ordered CdS0.5Se0.5 (P-4m2), -1.5% equibiaxial strain in (001) / PET-OMat-S (machine-learned potential) / lowest optical phonon frequency at Γ (imaginary shown as negative): 46.34 cm-1
B2AsSb (P-4m2), +2% equibiaxial strain in (001) / DFT (LDA) / lowest optical phonon frequency at Γ (imaginary shown as negative): 155.8 cm-1
Ga2AlAs3 (Imm2), +0.8% equibiaxial strain in (001) / PET-OMat-S (machine-learned potential) / lowest optical phonon frequency at Γ (imaginary shown as negative): 76.90 cm-1
Mg3Co5O8 (Pm) / SevenNet-0 (machine-learned potential) (remark: not the ground state) / lowest optical phonon frequency at Γ (imaginary shown as negative): 80.83 cm-1
Y2ScAlO6 (P-6m2), pressure: 6 GPa / DFT-PBEsol / lowest optical phonon frequency at Γ (imaginary shown as negative): 103.3 cm-1 / direction-averaged optical dielectric constant: 4.087 / isotropically averaged refractive index n(λ → ∞): 2.022 / birefringence Δn (n_e − n_o): -0.021
AgBiPI (R3m) / r2SCAN+D4 / lowest optical phonon frequency at Γ (imaginary shown as negative): 45.16 cm-1
L12 Ni3Ge / DFT-PBEsol / lowest optical phonon frequency at Γ (imaginary shown as negative): 172.8 cm-1
GeSi3C3Sn (Pm) / PET-OMat-S (machine-learned potential) / lowest optical phonon frequency at Γ (imaginary shown as negative): 96.75 cm-1
Bi2Te2Se (R-3m), -4.5% equibiaxial strain in (0001) / SevenNet-0+D3(BJ) (machine-learned potential) / lowest optical phonon frequency at Γ (imaginary shown as negative): 34.42 cm-1
InN, pressure: 3 GPa / PBE+D3 / lowest optical phonon frequency at Γ (imaginary shown as negative): 77.22 cm-1
Cu2O (Pn-3m), +1.6% biaxial strain in the (001) plane / RPBE / lowest optical phonon frequency at Γ (imaginary shown as negative): 81.92 cm-1
NaCl-type CeO, -1.5% biaxial (111) strain at constant perpendicular cell length / SevenNet-0 (machine-learned potential) / lowest optical phonon frequency at Γ (imaginary shown as negative): 282.2 cm-1
matlockite (PbFCl) (P4/nmm) / DFT (LDA) / lowest optical phonon frequency at Γ (imaginary shown as negative): 57.24 cm-1
InGaPSb (R3m), -1.5% equibiaxial strain in (0001) / MACE-MPA-0 (machine-learned potential) / lowest optical phonon frequency at Γ (imaginary shown as negative): 47.08 cm-1
hexagonal MgB2 / PET-OMAD-S (machine-learned potential) / lowest optical phonon frequency at Γ (imaginary shown as negative): 326.8 cm-1
Mg2InPO2 (I4/mmm) / SevenNet-l3i5 (machine-learned potential) / lowest optical phonon frequency at Γ (imaginary shown as negative): -92.89 cm-1
InHF2 (P4/mmm), -1.5% equibiaxial strain in (001) / DFT-PBE / lowest optical phonon frequency at Γ (imaginary shown as negative): -55.91 cm-1 / direction-averaged optical dielectric constant: 2.753
ordered PbSe0.5Te0.5 (R-3m), -1% equibiaxial strain in (0001) / GFN1-xTB (tight binding) / lowest optical phonon frequency at Γ (imaginary shown as negative): -45.54 cm-1
InGa2AsSb2 (Cm) / MACE-MPA-0+D3(BJ) (machine-learned potential) / lowest optical phonon frequency at Γ (imaginary shown as negative): 36.31 cm-1
ordered AlP0.8As0.2 (I-4) / DFT-PBEsol / lowest optical phonon frequency at Γ (imaginary shown as negative): 133.8 cm-1
Au4NBr (P-43m) / PET-OMat-S (machine-learned potential) / lowest optical phonon frequency at Γ (imaginary shown as negative): 23.89 cm-1
NbAlN2 (P-3m1), +2.4% biaxial strain in the (0001) plane / DFT-PBE / lowest optical phonon frequency at Γ (imaginary shown as negative): 181.0 cm-1
Y4AlN5 (R-3m) / PET-MAD-S 1.6 (machine-learned potential) / lowest optical phonon frequency at Γ (imaginary shown as negative): 79.93 cm-1
BaPd2Sb2 (P4/mmm), at the lattice parameters of BaPd2As2 / DFT-r2SCAN / lowest optical phonon frequency at Γ (imaginary shown as negative): 65.25 cm-1
InBNSb (P3m1) / DFT-PBEsol / lowest optical phonon frequency at Γ (imaginary shown as negative): 64.05 cm-1
quaternary Heusler VMnCoAl / DFT-PBE / lowest optical phonon frequency at Γ (imaginary shown as negative): 226.8 cm-1
GeSi2N4 (Imma), -0.8% equibiaxial strain in (001) / SevenNet-0 (machine-learned potential) / lowest optical phonon frequency at Γ (imaginary shown as negative): 166.5 cm-1
GeSn2N4 (I-42d) / r2SCAN+rVV10 / lowest optical phonon frequency at Γ (imaginary shown as negative): 83.95 cm-1
GeSnO3 (Pm-3m), at the lattice parameters of GeTiO3 / DFT-PBEsol / lowest optical phonon frequency at Γ (imaginary shown as negative): -259.5 cm-1 / direction-averaged optical dielectric constant: 7.204 / isotropically averaged refractive index n(λ → ∞): 2.684 / birefringence Δn (n_e − n_o): 0.000
FeSi2 (P4/mmm), uniaxial [100] strain of +1.5% / PET-OMat-S (machine-learned potential) / lowest optical phonon frequency at Γ (imaginary shown as negative): 210.7 cm-1
rock-salt ScN (Fm-3m), -2.25% biaxial strain in the (001) plane / DFT-PBEsol / lowest optical phonon frequency at Γ (imaginary shown as negative): 250.4 cm-1
FeCoPdAu (Pmmm) / EAM (force field) / lowest optical phonon frequency at Γ (imaginary shown as negative): 108.4 cm-1